compound	symmetry	theory	result
LiCuAl2S4	I-4	HSE06	calculated VBM–CBM gap 3.63 eV
LiNiAsO4	#74	Meep, on r2SCAN+U with the gap of HSE06	polarization extinction ratio (PER) of the wire grid at 248 nm 0.6 dB; transmission of the wire grid at 248 nm 98 %